Simulation summary

Crystal, Case, Method, Remark, Harmonic wavenumber [cm-1]
otherwise adsorbate-free Si(001)(2×1), "band of the Si-Si stretch of Si bonded to two Si (mixed with the motion of the slab's own bonds; one mode per cell) at the reacting site after the step SiH2* → Si* + H2(g) (bridging the two atoms of one dimer (Si and Si)), cell area 2.4 nm²", rev-vdW-DF2, the product may have lower forms, 467